First-principles data

Compound; Symmetry; Method; Result
C2H6TeI2; C2/c; r2SCAN+rVV10; "absolute value of the nuclear quadrupole coupling constant of iodine 1017 MHz; frequency of the uppermost I NQR line 304 MHz"
CsZnRuF6; Imma; r2SCAN meta-GGA; "absolute value of the nuclear quadrupole coupling constant of zinc 12.3 MHz; frequency of the uppermost Zn NQR line 3.68 MHz; Vzz at the Ru nucleus -21.2 ×10²¹ V/m²; η of the EFG at Ru 0.18; absolute value of the nuclear quadrupole coupling constant of ruthenium 236 MHz; frequency of the uppermost Ru NQR line 70.2 MHz"
C16H17NO3S; P-1; r2SCAN+rVV10; "absolute value of the nuclear quadrupole coupling constant of sulfur 30.5 MHz; frequency of the uppermost S NQR line 17.2 MHz"
La2MgS4; I-42d; r2SCAN meta-GGA; "absolute value of the nuclear quadrupole coupling constant of magnesium 10.8 MHz; frequency of the uppermost Mg NQR line 3.23 MHz; Vzz at the S nucleus -3.91 ×10²¹ V/m²; η of the EFG at S 0.91; absolute value of the nuclear quadrupole coupling constant of sulfur 6.56 MHz; frequency of the uppermost S NQR line 3.70 MHz"
Na2LiLaBr6; R3; r2SCAN+rVV10; "absolute value of the nuclear quadrupole coupling constant of lanthanum 2.01 MHz; frequency of the uppermost La NQR line 0.432 MHz"
TiTaWRh; P4mm; r2SCAN meta-GGA; "absolute value of the nuclear quadrupole coupling constant of tantalum 183 MHz; frequency of the uppermost Ta NQR line 39.2 MHz; Vzz at the W nucleus 20.4 ×10²¹ V/m²; η of the EFG at W 0.00; Vzz at the Rh nucleus -8.51 ×10²¹ V/m²; η of the EFG at Rh 0.00"
TaMnIrPt; Pmmm; r2SCAN meta-GGA; "absolute value of the nuclear quadrupole coupling constant of manganese 12.3 MHz; frequency of the uppermost Mn NQR line 3.26 MHz"
Rb2CuMnI6; Cm; r2SCAN+U+rVV10; "absolute value of the nuclear quadrupole coupling constant of manganese 28.6 MHz; frequency of the uppermost Mn NQR line 8.55 MHz"
TiAl; Pmma; r2SCAN meta-GGA; "absolute value of the nuclear quadrupole coupling constant of aluminum 4.66 MHz; frequency of the uppermost Al NQR line 1.32 MHz"
Sc4PdInAl2; R-3m; r2SCAN meta-GGA; "absolute value of the nuclear quadrupole coupling constant of indium 42.5 MHz; frequency of the uppermost In NQR line 7.08 MHz; Vzz at the Al nucleus 0.16 ×10²¹ V/m²; η of the EFG at Al 0.00; absolute value of the nuclear quadrupole coupling constant of aluminum 0.567 MHz; frequency of the uppermost Al NQR line 0.170 MHz"
Cr3Fe3GeAs2; P-62m; r2SCAN meta-GGA; "absolute value of the nuclear quadrupole coupling constant of arsenic 17.3 MHz; frequency of the uppermost As NQR line 8.67 MHz"
anti-Ruddlesden-Popper Ba4Sb2O; -; r2SCAN+rVV10; "absolute value of the nuclear quadrupole coupling constant of oxygen 3.15 MHz; frequency of the uppermost O NQR line 0.946 MHz"
KTi2V3O12; R-3c; r2SCAN meta-GGA; "absolute value of the nuclear quadrupole coupling constant of titanium 2.98 MHz; frequency of the uppermost Ti NQR line 0.638 MHz; Vzz at the V nucleus -0.25 ×10²¹ V/m²; η of the EFG at V 0.62; absolute value of the nuclear quadrupole coupling constant of vanadium 0.320 MHz; frequency of the uppermost V NQR line 0.066 MHz"
BaGa2SnSe6; C2/c; r2SCAN+rVV10; "absolute value of the nuclear quadrupole coupling constant of gallium 15.8 MHz; frequency of the uppermost Ga NQR line 8.05 MHz; Vzz at the Sn nucleus 14.2 ×10²¹ V/m²; η of the EFG at Sn 0.10"
Ba2InUO6; I4/m; r2SCAN+U; "absolute value of the nuclear quadrupole coupling constant of indium 2.05 MHz; frequency of the uppermost In NQR line 0.342 MHz"
CaLaMo2O8; I-4; r2SCAN+U; "absolute value of the nuclear quadrupole coupling constant of lanthanum 18.8 MHz; frequency of the uppermost La NQR line 4.04 MHz"
BiNiTe; Pmn2_1; r2SCAN meta-GGA; "absolute value of the nuclear quadrupole coupling constant of nickel 7.40 MHz; frequency of the uppermost Ni NQR line 3.70 MHz; Vzz at the Te nucleus 13.2 ×10²¹ V/m²; η of the EFG at Te 0.86"
MgZrTi2N; P4/mmm; r2SCAN meta-GGA; "absolute value of the nuclear quadrupole coupling constant of zirconium 49.1 MHz; frequency of the uppermost Zr NQR line 14.7 MHz; Vzz at the Ti nucleus -8.36 ×10²¹ V/m²; η of the EFG at Ti 0.19; absolute value of the nuclear quadrupole coupling constant of titanium 49.9 MHz; frequency of the uppermost Ti NQR line 10.7 MHz"
Ca2MnNi4As3; P-4m2; r2SCAN meta-GGA; "absolute value of the nuclear quadrupole coupling constant of manganese 17.4 MHz; frequency of the uppermost Mn NQR line 5.22 MHz"
Mg10In6Ga; P-31m; r2SCAN meta-GGA; "absolute value of the nuclear quadrupole coupling constant of gallium 14.8 MHz; frequency of the uppermost Ga NQR line 7.38 MHz"
NaBeN; Cmce; r2SCAN meta-GGA; "absolute value of the nuclear quadrupole coupling constant of beryllium 1.60 MHz; frequency of the uppermost Be NQR line 0.804 MHz; Vzz at the N nucleus 3.97 ×10²¹ V/m²; η of the EFG at N 0.28; absolute value of the nuclear quadrupole coupling constant of nitrogen 1.96 MHz; frequency of the uppermost N NQR line 1.61 MHz"
Ti5ZnAl3; P6_3/mcm; r2SCAN meta-GGA; "absolute value of the nuclear quadrupole coupling constant of aluminum 6.37 MHz; frequency of the uppermost Al NQR line 1.87 MHz"
Sr2Au3GaGe4; P-4m2; r2SCAN meta-GGA; "absolute value of the nuclear quadrupole coupling constant of gallium 23.8 MHz; frequency of the uppermost Ga NQR line 11.9 MHz"
Ba2MgAg4Sn3; P-4m2; r2SCAN meta-GGA; "absolute value of the nuclear quadrupole coupling constant of magnesium 6.07 MHz; frequency of the uppermost Mg NQR line 1.82 MHz"
La2Pt4CuGe3; P-4m2; r2SCAN meta-GGA; "absolute value of the nuclear quadrupole coupling constant of copper 14.1 MHz; frequency of the uppermost Cu NQR line 7.06 MHz"
CaCu3O4; Cmmm; r2SCAN+U; "absolute value of the nuclear quadrupole coupling constant of oxygen 4.70 MHz; frequency of the uppermost O NQR line 1.26 MHz"
NaCu2NbS4; Ama2; r2SCAN meta-GGA; "absolute value of the nuclear quadrupole coupling constant of niobium 31.2 MHz; frequency of the uppermost Nb NQR line 5.19 MHz"
Na3TaSeS3; R3m; r2SCAN+rVV10; "absolute value of the nuclear quadrupole coupling constant of tantalum 238 MHz; frequency of the uppermost Ta NQR line 51.1 MHz; Vzz at the Se nucleus 0.48 ×10²¹ V/m²; η of the EFG at Se 0.00; Vzz at the S nucleus -0.66 ×10²¹ V/m²; η of the EFG at S 0.37"
Cs2NbI4F2; I4/mmm; r2SCAN+rVV10; "absolute value of the nuclear quadrupole coupling constant of niobium 95.2 MHz; frequency of the uppermost Nb NQR line 15.9 MHz; Vzz at the I nucleus 28.9 ×10²¹ V/m²; η of the EFG at I 0.16; absolute value of the nuclear quadrupole coupling constant of iodine 480 MHz; frequency of the uppermost I NQR line 143 MHz"
Ba2PdZn6Al; R-3m; r2SCAN meta-GGA; "absolute value of the nuclear quadrupole coupling constant of palladium 37.2 MHz; frequency of the uppermost Pd NQR line 11.2 MHz; Vzz at the Zn nucleus -6.78 ×10²¹ V/m²; η of the EFG at Zn 0.02; absolute value of the nuclear quadrupole coupling constant of zinc 20.0 MHz; frequency of the uppermost Zn NQR line 6.00 MHz"
Hf3Zr3GeSb2; P-62m; r2SCAN meta-GGA; "absolute value of the nuclear quadrupole coupling constant of zirconium 24.5 MHz; frequency of the uppermost Zr NQR line 6.70 MHz; Vzz at the Ge nucleus -6.50 ×10²¹ V/m²; η of the EFG at Ge 0.00; absolute value of the nuclear quadrupole coupling constant of germanium 30.8 MHz; frequency of the uppermost Ge NQR line 5.14 MHz"
SrCaSi; Pnma; r2SCAN meta-GGA; "absolute value of the nuclear quadrupole coupling constant of calcium 0.820 MHz; frequency of the uppermost Ca NQR line 0.174 MHz; Vzz at the Si nucleus -0.47 ×10²¹ V/m²; η of the EFG at Si 0.84"